Simulation summary

At the HSE06 level, CuLa<sub>2</sub>Si<sub>3</sub> (P-6m2) (in the La<sub>2</sub>AgSi<sub>3</sub> lattice) (remark: doubtful) shows a DOS within ~0.2 eV of E<sub>F</sub> of 0.426 states/eV per atom.
At the LDA level, Rh<sub>3</sub>Ti<sub>2</sub>Y (P4/mmm) shows a DOS within ~0.2 eV of E<sub>F</sub> of 0.791 states/eV per atom.
At the PBEsol level, ZnHg<sub>3</sub>STe<sub>3</sub> (R3m) shows a ΔE<sub>f</sub> of -0.2 eV atom⁻¹.
According to PBEsol, SnFeCo<sub>2</sub> (P4/mmm) has an incompressibility of 173 GPa.
According to SevenNet-l3i5 (machine-learned potential), BiSrS<sub>2</sub>Cl (C2/m) has a volume per atom of 30 Å3/atom.
According to r²SCAN+D3(BJ), SnAl<sub>2</sub>Si<sub>3</sub>O<sub>11</sub> (P1) has a computed E<sub>gap</sub> of 3.0 eV.
According to r²SCAN+D3(BJ), W<sub>3</sub>S<sub>5</sub>Se (P3m1) has a lowest zone-centre optic mode frequency (negative when imaginary) of 20.80 cm^-1.
According to r²SCAN, MoZrC (P31m) (in the TiMoC lattice) has a computed E<sub>gap</sub> of 0.0 eV.